Relaxed structures from a DFT study of Sb substituting for Si at the coincidence interface of C54 TiSi2(001) with N-terminated TiN(111)

They can include metastable forms and reference structures, such as a clean host or a free molecule. Learned potentials proposed many of the starting structures, and made any amorphous part.

A slab (N76SbSi79Ti97), relaxed in r2SCAN with the first 59 atoms held:
253
Lattice="11.873 4.1324 0 2.3153 12.3972 0 0 0 33.91" pbc="T T F"
Ti 6.746 12.921 12.448
Ti 1.578 0.713 12.522
Ti 6.043 2.951 12.542
Ti 7.681 5.336 12.515
Ti 4.798 5.538 12.549
Ti 12.162 7.48 12.549
Ti 9.275 7.725 12.517
Ti 6.421 7.929 12.505
Ti 3.5 8.15 12.505
Ti 7.993 10.312 12.549
Ti 5.175 10.5 12.481
Ti 3.167 3.127 12.57
Ti 10.599 5.1 12.567
Ti 1.856 5.755 12.616
Ti 10.864 10.109 12.579
Ti 2.295 10.737 12.608
Ti 12.488 12.507 12.615
Ti 9.603 12.75 12.583
Ti 11.27 15.127 12.567
N 4.554 2.164 13.589
N 1.678 2.338 13.645
N 10.671 6.753 13.614
N 7.794 7.007 13.595
N 2.052 7.411 13.627
N 6.182 4.607 13.705
N 6.521 9.55 13.667
N 10.901 11.841 13.749
N 5.36 12.186 13.702
N 9.073 4.479 13.825
N 9.327 9.389 13.814
N 3.772 9.729 13.78
N 8.017 12.063 13.768
N 2.46 12.357 13.805
N 9.78 14.42 13.758
N 12.162 9.112 13.855
N 12.675 14.261 13.866
N 3.288 4.793 14.218
N 4.884 7.175 14.187
Si 6.691 12.444 15.05
Si 4.202 8.616 15.145
Ti 4.228 11.303 15.128
Ti 9.151 11.1 15.164
Ti 4.386 2.995 15.349
Si 9.044 5.598 15.298
Si 4.327 5.831 15.348
Ti 6.818 7.095 15.321
Ti 11.35 15.359 15.311
Si 1.913 1.937 15.376
Si 6.701 4.378 15.406
Ti 11.506 7.205 15.37
Si 9.211 8.439 15.38
Si 6.61 9.917 15.395
Si 11.436 12.152 15.444
Si 13.279 13.705 15.445
Si 9.079 14.273 15.39
Si 11.72 4.642 15.452
Ti 1.909 7.104 15.523
Si 11.635 9.757 15.483
Si 2.072 4.324 15.581
N 0.057 0.026 6.52
N 4.558 2.206 6.512
N 1.672 2.425 6.52
N 9.057 4.37 6.523
N 6.173 4.591 6.523
N 3.288 4.813 6.53
N 10.67 6.77 6.522
N 7.788 6.981 6.512
N 4.9 7.196 6.518
N 2.019 7.417 6.543
N 12.283 9.168 6.538
N 9.408 9.379 6.518
N 6.522 9.592 6.503
N 3.632 9.807 6.517
N 11.026 11.769 6.539
N 8.145 11.99 6.509
N 5.254 12.208 6.5
N 12.634 14.158 6.536
N 9.763 14.379 6.526
Ti 3.053 1.476 7.331
Ti 12.047 5.822 7.35
Ti 9.166 6.039 7.343
Ti 6.284 6.261 7.342
Ti 7.902 8.651 7.332
Ti 5.017 8.867 7.333
Ti 9.516 11.044 7.348
Ti 6.636 11.263 7.318
Ti 3.754 11.476 7.332
Ti 8.251 13.658 7.337
Ti 7.55 3.651 7.351
Ti 4.666 3.869 7.351
Ti 1.787 4.086 7.361
Ti 3.4 6.478 7.363
Ti 10.783 8.431 7.354
Ti 2.137 9.083 7.37
Ti 12.395 10.827 7.383
Ti 11.133 13.433 7.368
Ti 12.748 15.825 7.356
N 1.559 0.751 8.874
N 6.064 2.924 8.876
N 3.172 3.153 8.881
N 10.56 5.099 8.886
N 7.686 5.311 8.88
N 4.787 5.532 8.894
N 1.904 5.752 8.906
N 12.167 7.501 8.886
N 9.288 7.712 8.881
N 6.401 7.917 8.867
N 3.519 8.138 8.885
N 10.9 10.107 8.91
N 8.028 10.32 8.868
N 5.136 10.54 8.858
N 2.256 10.748 8.89
N 12.513 12.495 8.912
N 9.646 12.714 8.892
N 6.759 12.938 8.865
N 11.266 15.103 8.901
Ti 4.561 2.233 10.02
Ti 1.671 2.425 10.042
Ti 9.067 4.372 10.035
Ti 10.676 6.762 10.037
Ti 7.778 6.968 10.024
Ti 4.897 7.191 10.023
Ti 9.405 9.376 10.031
Ti 6.517 9.589 10.017
Ti 3.638 9.8 10.036
Ti 8.146 11.988 10.008
Ti 5.249 12.2 9.986
Ti 9.764 14.391 10.037
Ti 6.174 4.596 10.07
Ti 3.294 4.816 10.069
Ti 2.022 7.402 10.095
Ti 12.289 9.165 10.065
Ti 11.026 11.773 10.091
Ti 2.379 12.409 10.06
Ti 12.65 14.152 10.068
N 6.644 11.252 11.228
N 3.058 1.486 11.259
N 7.57 3.651 11.299
N 4.665 3.881 11.309
N 1.793 4.09 11.321
N 12.067 5.813 11.29
N 9.186 6.041 11.294
N 6.272 6.252 11.291
N 3.397 6.466 11.327
N 10.784 8.451 11.299
N 7.893 8.651 11.267
N 5.026 8.847 11.256
N 2.135 9.081 11.327
N 9.499 11.059 11.323
N 3.772 11.46 11.295
N 11.129 13.45 11.332
N 8.259 13.67 11.264
N 12.772 15.82 11.328
N 12.388 10.829 11.353
Ti 3.096 9.141 17.377
Ti 7.9 9.154 17.427
Si 3.055 11.841 17.44
Si 7.865 11.91 17.408
Ti 5.543 13.341 17.388
Ti 10.285 5.033 17.459
Ti 5.527 5.074 17.513
Si 3.234 6.415 17.536
Si 5.5 7.811 17.497
Si 10.288 10.536 17.519
Si 5.51 10.646 17.451
Ti 10.243 13.295 17.46
Si 12.646 14.764 17.522
Si 5.584 2.335 17.6
Si 0.863 2.358 17.587
Si 3.188 3.646 17.587
Si 7.849 3.637 17.565
Si 7.986 6.449 17.556
Si 10.257 7.74 17.558
Ti 12.714 9.176 17.664
Si 12.584 11.85 17.7
Si 7.973 10.562 19.543
Si 5.473 11.93 19.543
Ti 0.78 0.863 19.587
Si 10.18 3.668 19.649
Si 10.326 6.425 19.638
Si 3.177 7.771 19.626
Si 7.882 7.785 19.629
Ti 5.543 9.216 19.617
Ti 10.322 9.166 19.645
Si 3.197 10.545 19.584
Si 3.211 2.284 19.733
Si 0.83 3.573 19.737
Si 5.448 3.631 19.728
Ti 3.183 5.047 19.663
Ti 7.879 5.057 19.713
Si 5.539 6.516 19.68
Si 10.254 11.897 19.659
Ti 7.848 13.282 19.667
Ti 12.621 13.35 19.682
Si 10.23 14.713 19.701
Si 12.752 10.594 19.786
Si 2.163 8.659 21.642
Ti 6.779 11.21 21.64
Si 4.273 12.58 21.63
Si 11.396 5.499 21.69
Si 11.554 8.592 21.712
Ti 13.784 15.34 21.729
Si 2.009 5.431 21.848
Si 6.637 5.839 21.823
Ti 9.111 7.096 21.78
Si 6.81 8.564 21.77
Si 9.128 9.834 21.767
Si 4.372 9.966 21.805
Si 9.077 12.583 21.816
Ti 6.661 3.001 21.933
Si 9.079 4.389 21.859
Si 4.365 4.599 21.878
Ti 11.491 11.248 21.895
Si 6.494 13.727 21.858
Si 11.386 13.99 21.858
Ti 1.936 2.852 22.035
Ti 4.324 7.218 21.985
Si 4.337 2.921 23.536
Si 11.228 7.016 23.496
Si 1.83 7.17 23.459
Si 7.089 9.94 23.842
Ti 5.042 11.844 23.822
Si 6.815 4.713 23.879
Si 9.167 8.549 23.885
Si 11.744 9.707 23.944
Si 1.981 9.845 23.87
Si 9.277 13.749 23.885
Si 11.484 4.066 23.955
Si 9.028 5.726 24.002
Ti 6.804 7.313 24.011
Si 4.867 9.093 24.02
Ti 9.428 11.159 23.977
Ti 11.365 15.393 24.029
Si 11.634 12.777 24.097
Ti 2.793 4.88 24.267
Si 1.352 2.705 24.797
Si 5.069 5.628 25.433
Ti 3.264 7.717 25.41
Ti 5.989 3.095 25.489
Si 3.642 10.255 25.649
Sb 7.281 12.83 25.71
Ti 10.969 8.207 25.796
Si 3.367 12.705 25.787
Ti 10.377 4.968 26.07
Ti 7.624 5.584 26.142
Si 8.251 8.219 26.088
Ti 10.251 13.133 26.169
Ti 12.958 14.478 26.156
Si 10.908 10.601 26.38
Si 8.583 10.629 26.514
Si 12.717 12.053 26.482
Si 8.421 3.228 26.633
Si 9.532 6.872 27.438

A slab (N76SbSi79Ti97), relaxed in r2SCAN with the first 59 atoms held:
253
Lattice="11.873 4.1324 0 2.3153 12.3972 0 0 0 33.91" pbc="T T F"
Ti 6.746 12.921 12.448
Ti 1.578 0.713 12.522
Ti 6.043 2.951 12.542
Ti 7.681 5.336 12.515
Ti 4.798 5.538 12.549
Ti 12.162 7.48 12.549
Ti 9.275 7.725 12.517
Ti 6.421 7.929 12.505
Ti 3.5 8.15 12.505
Ti 7.993 10.312 12.549
Ti 5.175 10.5 12.481
Ti 3.167 3.127 12.57
Ti 10.599 5.1 12.567
Ti 1.856 5.755 12.616
Ti 10.864 10.109 12.579
Ti 2.295 10.737 12.608
Ti 12.488 12.507 12.615
Ti 9.603 12.75 12.583
Ti 11.27 15.127 12.567
N 4.554 2.164 13.589
N 1.678 2.338 13.645
N 10.671 6.753 13.614
N 7.794 7.007 13.595
N 2.052 7.411 13.627
N 6.182 4.607 13.705
N 6.521 9.55 13.667
N 10.901 11.841 13.749
N 5.36 12.186 13.702
N 9.073 4.479 13.825
N 9.327 9.389 13.814
N 3.772 9.729 13.78
N 8.017 12.063 13.768
N 2.46 12.357 13.805
N 9.78 14.42 13.758
N 12.162 9.112 13.855
N 12.675 14.261 13.866
N 3.288 4.793 14.218
N 4.884 7.175 14.187
Si 6.691 12.444 15.05
Si 4.202 8.616 15.145
Ti 4.228 11.303 15.128
Ti 9.151 11.1 15.164
Ti 4.386 2.995 15.349
Si 9.044 5.598 15.298
Si 4.327 5.831 15.348
Ti 6.818 7.095 15.321
Ti 11.35 15.359 15.311
Si 1.913 1.937 15.376
Si 6.701 4.378 15.406
Ti 11.506 7.205 15.37
Si 9.211 8.439 15.38
Si 6.61 9.917 15.395
Si 11.436 12.152 15.444
Si 13.279 13.705 15.445
Si 9.079 14.273 15.39
Si 11.72 4.642 15.452
Ti 1.909 7.104 15.523
Si 11.635 9.757 15.483
Si 2.072 4.324 15.581
N 0.057 0.026 6.519
N 4.558 2.206 6.512
N 1.672 2.425 6.52
N 9.057 4.37 6.523
N 6.173 4.59 6.523
N 3.288 4.813 6.53
N 10.67 6.77 6.522
N 7.788 6.981 6.512
N 4.9 7.196 6.518
N 2.019 7.417 6.542
N 12.283 9.168 6.538
N 9.408 9.379 6.518
N 6.522 9.592 6.503
N 3.632 9.807 6.517
N 11.026 11.769 6.539
N 8.145 11.99 6.509
N 5.254 12.208 6.5
N 12.634 14.158 6.536
N 9.763 14.379 6.526
Ti 3.053 1.477 7.331
Ti 12.047 5.822 7.35
Ti 9.166 6.039 7.343
Ti 6.284 6.261 7.342
Ti 7.902 8.651 7.332
Ti 5.017 8.867 7.333
Ti 9.516 11.044 7.347
Ti 6.636 11.263 7.317
Ti 3.754 11.476 7.332
Ti 8.251 13.658 7.337
Ti 7.55 3.651 7.351
Ti 4.666 3.869 7.351
Ti 1.787 4.086 7.361
Ti 3.4 6.478 7.363
Ti 10.783 8.431 7.354
Ti 2.137 9.083 7.37
Ti 12.395 10.826 7.383
Ti 11.133 13.433 7.368
Ti 12.748 15.825 7.355
N 1.56 0.751 8.874
N 6.064 2.924 8.876
N 3.172 3.152 8.88
N 10.56 5.099 8.886
N 7.686 5.311 8.879
N 4.787 5.532 8.894
N 1.904 5.752 8.906
N 12.167 7.501 8.886
N 9.288 7.712 8.881
N 6.401 7.917 8.867
N 3.519 8.138 8.886
N 10.9 10.106 8.91
N 8.029 10.32 8.867
N 5.136 10.54 8.858
N 2.256 10.748 8.89
N 12.513 12.495 8.912
N 9.646 12.714 8.892
N 6.759 12.938 8.865
N 11.266 15.103 8.901
Ti 4.561 2.233 10.019
Ti 1.671 2.425 10.043
Ti 9.067 4.372 10.036
Ti 10.676 6.762 10.038
Ti 7.778 6.968 10.023
Ti 4.897 7.191 10.023
Ti 9.405 9.376 10.03
Ti 6.517 9.588 10.017
Ti 3.638 9.8 10.036
Ti 8.146 11.987 10.008
Ti 5.25 12.2 9.985
Ti 9.764 14.391 10.036
Ti 6.174 4.596 10.07
Ti 3.294 4.816 10.069
Ti 2.022 7.401 10.095
Ti 12.288 9.165 10.065
Ti 11.026 11.773 10.091
Ti 2.378 12.409 10.06
Ti 12.65 14.152 10.068
N 6.644 11.252 11.228
N 3.059 1.486 11.259
N 7.57 3.651 11.299
N 4.665 3.881 11.309
N 1.793 4.089 11.32
N 12.067 5.813 11.29
N 9.186 6.042 11.294
N 6.273 6.253 11.291
N 3.397 6.466 11.327
N 10.784 8.451 11.299
N 7.893 8.651 11.267
N 5.026 8.847 11.255
N 2.135 9.081 11.328
N 9.499 11.059 11.323
N 3.772 11.46 11.294
N 11.129 13.45 11.332
N 8.259 13.67 11.264
N 12.772 15.82 11.328
N 12.388 10.828 11.353
Ti 3.097 9.149 17.387
Ti 7.896 9.149 17.437
Si 7.867 11.897 17.385
Ti 5.55 13.34 17.386
Ti 10.244 13.299 17.44
Ti 10.288 5.035 17.465
Ti 5.53 5.085 17.508
Si 3.237 6.431 17.548
Si 5.5 7.812 17.501
Si 10.284 10.526 17.511
Si 5.505 10.642 17.456
Si 3.065 11.862 17.463
Si 12.65 14.767 17.522
Si 0.863 2.335 17.61
Si 5.587 2.354 17.572
Si 3.191 3.663 17.585
Si 7.857 3.656 17.555
Si 7.987 6.457 17.57
Si 10.256 7.737 17.565
Ti 12.712 9.17 17.655
Si 12.582 11.848 17.693
Si 7.923 10.565 19.548
Si 10.325 6.438 19.648
Ti 5.525 9.205 19.626
Ti 10.322 9.173 19.649
Si 3.191 10.564 19.606
Si 5.45 11.92 19.555
Si 10.255 11.904 19.614
Ti 7.844 13.286 19.598
Ti 0.829 0.866 19.664
Si 3.194 2.304 19.706
Si 0.822 3.583 19.734
Si 5.468 3.65 19.693
Si 10.225 3.665 19.666
Ti 3.183 5.064 19.671
Ti 7.895 5.057 19.723
Si 5.55 6.526 19.684
Si 3.142 7.792 19.659
Si 7.887 7.781 19.665
Ti 12.622 13.342 19.677
Si 10.268 14.717 19.655
Si 12.766 10.584 19.768
Si 11.408 5.597 21.703
Si 11.595 8.633 21.717
Si 2.092 8.684 21.728
Si 9.061 9.864 21.689
Ti 6.72 11.25 21.673
Si 9.031 12.618 21.712
Si 6.571 13.821 21.728
Si 9.139 4.37 21.846
Si 6.712 8.516 21.83
Si 4.322 9.934 21.789
Ti 11.451 11.224 21.828
Si 4.366 12.42 21.847
Si 11.392 13.943 21.833
Ti 13.765 15.398 21.805
Ti 6.736 3.025 21.858
Si 4.386 4.599 21.854
Si 2.02 5.474 21.902
Si 6.641 5.817 21.857
Ti 9.156 7.089 21.857
Ti 1.942 2.88 21.985
Ti 4.295 7.192 21.999
Si 4.633 2.952 23.466
Si 1.829 7.183 23.563
Si 11.25 7.262 23.582
Si 0.645 0.463 23.721
Si 6.847 9.909 23.838
Ti 8.983 11.236 23.842
Si 9.107 13.741 23.817
Si 6.948 4.662 23.9
Si 8.949 8.676 23.868
Si 13.496 14.118 23.914
Si 9.267 5.563 23.98
Si 4.763 8.996 23.963
Si 11.335 9.921 23.984
Si 11.362 12.601 23.951
Ti 11.176 15.303 23.996
Ti 6.912 7.214 24.1
Ti 5.53 13.322 24.094
Ti 3.029 4.813 24.314
Si 1.584 2.741 24.769
Ti 3.681 7.36 25.39
Si 7.575 12.88 25.528
Ti 6.134 2.976 25.601
Si 5.456 5.478 25.633
Ti 13.215 16.049 25.618
Si 3.237 9.912 25.755
Si 3.883 12.322 25.814
Si 1.546 6.272 25.919
Ti 11.759 8.379 25.863
Si 9.726 10.015 25.973
Ti 9.983 12.756 26.043
Ti 12.77 13.062 26.041
Ti 8.114 5.116 26.139
Si 10.658 6.117 26.123
Si 8.877 7.726 26.118
Si 10.955 15.053 26.614
Sb 11.528 10.88 27.705

A slab (N76Si80Ti97), relaxed in r2SCAN with the first 59 atoms held:
253
Lattice="11.873 4.1324 0 2.3153 12.3972 0 0 0 33.91" pbc="T T F"
Ti 6.746 12.921 12.448
Ti 1.578 0.713 12.522
Ti 6.043 2.951 12.542
Ti 7.681 5.336 12.515
Ti 4.798 5.538 12.549
Ti 12.162 7.48 12.549
Ti 9.275 7.725 12.517
Ti 6.421 7.929 12.505
Ti 3.5 8.15 12.505
Ti 7.993 10.312 12.549
Ti 5.175 10.5 12.481
Ti 3.167 3.127 12.57
Ti 10.599 5.1 12.567
Ti 1.856 5.755 12.616
Ti 10.864 10.109 12.579
Ti 2.295 10.737 12.608
Ti 12.488 12.507 12.615
Ti 9.603 12.75 12.583
Ti 11.27 15.127 12.567
N 4.554 2.164 13.589
N 1.678 2.338 13.645
N 10.671 6.753 13.614
N 7.794 7.007 13.595
N 2.052 7.411 13.627
N 6.182 4.607 13.705
N 6.521 9.55 13.667
N 10.901 11.841 13.749
N 5.36 12.186 13.702
N 9.073 4.479 13.825
N 9.327 9.389 13.814
N 3.772 9.729 13.78
N 8.017 12.063 13.768
N 2.46 12.357 13.805
N 9.78 14.42 13.758
N 12.162 9.112 13.855
N 12.675 14.261 13.866
N 3.288 4.793 14.218
N 4.884 7.175 14.187
Si 6.691 12.444 15.05
Si 4.202 8.616 15.145
Ti 4.228 11.303 15.128
Ti 9.151 11.1 15.164
Ti 4.386 2.995 15.349
Si 9.044 5.598 15.298
Si 4.327 5.831 15.348
Ti 6.818 7.095 15.321
Ti 11.35 15.359 15.311
Si 1.913 1.937 15.376
Si 6.701 4.378 15.406
Ti 11.506 7.205 15.37
Si 9.211 8.439 15.38
Si 6.61 9.917 15.395
Si 11.436 12.152 15.444
Si 13.279 13.705 15.445
Si 9.079 14.273 15.39
Si 11.72 4.642 15.452
Ti 1.909 7.104 15.523
Si 11.635 9.757 15.483
Si 2.072 4.324 15.581
N 0.057 0.026 6.52
N 4.558 2.206 6.512
N 1.672 2.425 6.52
N 9.057 4.37 6.523
N 6.173 4.591 6.523
N 3.288 4.813 6.53
N 10.67 6.77 6.522
N 7.788 6.981 6.512
N 4.901 7.196 6.518
N 2.02 7.417 6.543
N 12.283 9.168 6.538
N 9.409 9.379 6.518
N 6.522 9.592 6.503
N 3.632 9.807 6.517
N 11.026 11.769 6.539
N 8.146 11.99 6.509
N 5.254 12.208 6.5
N 12.634 14.158 6.536
N 9.763 14.379 6.526
Ti 3.053 1.477 7.331
Ti 12.047 5.822 7.35
Ti 9.166 6.039 7.343
Ti 6.284 6.261 7.342
Ti 7.902 8.651 7.332
Ti 5.017 8.867 7.333
Ti 9.516 11.044 7.348
Ti 6.636 11.263 7.317
Ti 3.754 11.476 7.332
Ti 8.251 13.658 7.337
Ti 7.55 3.651 7.351
Ti 4.666 3.869 7.351
Ti 1.787 4.086 7.361
Ti 3.4 6.478 7.363
Ti 10.783 8.431 7.354
Ti 2.137 9.083 7.37
Ti 12.395 10.826 7.383
Ti 11.133 13.433 7.368
Ti 12.748 15.825 7.355
N 1.56 0.751 8.874
N 6.064 2.924 8.876
N 3.172 3.152 8.88
N 10.56 5.099 8.886
N 7.686 5.311 8.879
N 4.787 5.532 8.894
N 1.904 5.752 8.906
N 12.167 7.501 8.886
N 9.288 7.712 8.881
N 6.401 7.917 8.867
N 3.519 8.138 8.886
N 10.9 10.106 8.91
N 8.029 10.32 8.867
N 5.136 10.54 8.858
N 2.256 10.748 8.89
N 12.513 12.495 8.912
N 9.646 12.714 8.892
N 6.759 12.938 8.865
N 11.266 15.103 8.901
Ti 4.561 2.233 10.019
Ti 1.671 2.425 10.043
Ti 9.067 4.372 10.036
Ti 10.676 6.762 10.038
Ti 7.778 6.968 10.023
Ti 4.897 7.191 10.023
Ti 9.405 9.376 10.03
Ti 6.517 9.588 10.017
Ti 3.638 9.8 10.036
Ti 8.146 11.987 10.008
Ti 5.25 12.2 9.985
Ti 9.764 14.391 10.037
Ti 6.174 4.596 10.07
Ti 3.294 4.816 10.069
Ti 2.022 7.401 10.095
Ti 12.289 9.165 10.065
Ti 11.027 11.773 10.091
Ti 2.378 12.409 10.059
Ti 12.651 14.152 10.068
N 6.644 11.252 11.228
N 3.059 1.486 11.259
N 7.57 3.651 11.299
N 4.665 3.881 11.309
N 1.793 4.089 11.32
N 12.067 5.813 11.29
N 9.186 6.042 11.294
N 6.273 6.253 11.291
N 3.397 6.466 11.327
N 10.784 8.451 11.299
N 7.893 8.651 11.267
N 5.026 8.847 11.256
N 2.134 9.081 11.328
N 9.499 11.059 11.323
N 3.772 11.46 11.294
N 11.129 13.45 11.332
N 8.259 13.67 11.264
N 12.772 15.82 11.328
N 12.388 10.828 11.353
Ti 3.096 9.148 17.389
Ti 7.896 9.148 17.435
Si 7.868 11.896 17.384
Ti 5.551 13.341 17.385
Ti 10.244 13.298 17.44
Ti 10.288 5.034 17.465
Ti 5.53 5.087 17.508
Si 5.498 7.812 17.502
Si 10.283 10.527 17.511
Si 5.504 10.641 17.455
Si 3.065 11.861 17.462
Si 12.65 14.765 17.523
Si 0.864 2.337 17.609
Si 5.586 2.356 17.571
Si 3.191 3.665 17.587
Si 7.857 3.654 17.556
Si 3.237 6.431 17.552
Si 7.986 6.457 17.571
Si 10.256 7.737 17.562
Ti 12.712 9.17 17.656
Si 12.582 11.849 17.694
Si 7.923 10.565 19.543
Si 10.322 6.439 19.643
Ti 5.526 9.205 19.626
Ti 10.322 9.17 19.648
Si 3.192 10.564 19.605
Si 5.453 11.921 19.552
Si 10.256 11.904 19.613
Ti 7.845 13.287 19.594
Ti 0.832 0.867 19.661
Si 3.196 2.304 19.706
Si 0.823 3.582 19.734
Si 5.47 3.652 19.694
Si 10.228 3.666 19.669
Ti 3.182 5.065 19.678
Ti 7.895 5.058 19.724
Si 5.549 6.527 19.687
Si 3.14 7.793 19.667
Si 7.885 7.781 19.665
Ti 12.624 13.342 19.682
Si 10.27 14.717 19.653
Si 12.766 10.584 19.771
Si 11.408 5.6 21.691
Si 11.583 8.626 21.718
Si 2.092 8.687 21.739
Si 9.066 9.87 21.68
Ti 6.726 11.254 21.666
Si 9.033 12.63 21.707
Si 6.578 13.825 21.726
Si 9.143 4.375 21.846
Si 6.71 8.517 21.835
Si 4.323 9.935 21.785
Ti 11.451 11.223 21.829
Si 4.371 12.419 21.844
Si 11.393 13.944 21.835
Ti 13.768 15.404 21.808
Ti 6.742 3.029 21.857
Si 4.391 4.594 21.858
Si 2.013 5.469 21.911
Si 6.644 5.819 21.859
Ti 9.155 7.088 21.855
Ti 1.945 2.879 21.988
Ti 4.293 7.189 22.007
Si 4.645 2.947 23.473
Si 1.849 7.176 23.575
Si 11.258 7.234 23.587
Si 0.658 0.473 23.721
Si 6.833 9.925 23.84
Ti 8.953 11.248 23.817
Si 9.111 13.743 23.825
Si 6.96 4.666 23.904
Si 8.932 8.691 23.855
Si 11.306 9.879 23.94
Si 11.357 12.61 23.949
Si 13.495 14.125 23.921
Si 9.285 5.562 23.982
Si 4.764 8.994 23.957
Ti 11.18 15.309 23.996
Ti 6.917 7.215 24.107
Ti 5.554 13.299 24.09
Ti 3.049 4.814 24.32
Si 1.603 2.731 24.762
Ti 3.72 7.355 25.399
Si 7.594 12.872 25.54
Ti 6.158 2.973 25.607
Si 5.482 5.473 25.643
Ti 13.226 16.067 25.614
Si 3.244 9.903 25.748
Si 3.894 12.313 25.811
Ti 11.79 8.393 25.852
Si 9.74 10.027 25.949
Si 1.625 6.234 25.976
Ti 8.14 5.115 26.142
Si 8.888 7.731 26.106
Ti 10.008 12.741 26.065
Ti 12.768 13.037 26.05
Si 10.668 6.14 26.165
Si 10.984 15.049 26.619
Si 11.566 10.89 27.155
